DFT results

| Compound | Symmetry | Case | Method | Electron effective mass [m₀] |
|---|---|---|---|---|
| AlGa2P3 | I-4m2, no. 119 | +3% biaxial strain in the (001) plane, other dimensions held | GGA-PBEsol | 0.34 |